Simulation summary

- Ni6Si5 (P21/m): r²SCAN E_form -0.46 eV atom⁻¹
- orthorhombic Cu1 Sm1 Sr1 Te3 (Cmcm, no. 63): r²SCAN+rVV10 (remark: 4f levels left out) energy above the hull (EAH) 0.0 meV/atom, density 6.30 g/cc, ΔE_f with SOC -1.409 eV atom⁻¹
- Ra2NCl (R-3m): r²SCAN+rVV10 V_zz at the Cl nucleus 1.26 ×10²¹ V/m², EFG asymmetry parameter η at the Cl site 0.00, magnitude of the Cl quadrupole coupling constant 2.49 MHz, max. NQR freq. (Cl) 1.24 MHz
- La2Rh4GeSi3 (P-4m2): r²SCAN C_abs/V of a small sphere in water (400–700 nm) 20 μm²/μm³, C_abs/V of a small sphere in water (700–1350 nm) 6.0 μm²/μm³